Calculated properties

ωB97M-V//ωB97X-D3(BJ) predicts that gaseous YOCl (name: chlorooxoyttrium) has an O 2p character of the orbital vacated on vertical ionization of 77 %, a Cl 3p character of the orbital vacated on vertical ionization of 8 %, an Y 4d character of the orbital vacated on vertical ionization of 4 %, a proportion of the orbital losing an electron on vertical ionization that is not described by the free atoms' occupied shells of 6 % and a r_rms of the orbital vacated on vertical ionisation of 1.5 angstrom.
ωB97M-V//ωB97X-D3(BJ) predicts that gaseous GeOF2 (name: difluorooxogermanium) has an O 2p character of the orbital vacated on vertical ionization of 90 %, a Ge 4p character of the orbital vacated on vertical ionization of 5 % and a r_rms of the orbital vacated on vertical ionisation of 1.0 angstrom.
ωB97M-V//ωB97X-D3(BJ) gives gaseous SnH2(OMe)2 (name: dihydridodimethoxotin) an O 2p character of the orbital vacated on vertical ionization of 78 %, a H 1s character of the orbital vacated on vertical ionization of 15 %, a C 2p character of the orbital vacated on vertical ionization of 5 % and a r_rms of the orbital vacated on vertical ionisation of 1.7 angstrom.
ωB97M-V//ωB97X-D3(BJ) predicts that gaseous TeO2F2 (name: difluorodioxotellurium) has an O 2p character of the orbital vacated on vertical ionization of 95 % and a r_rms of the orbital vacated on vertical ionisation of 1.4 angstrom.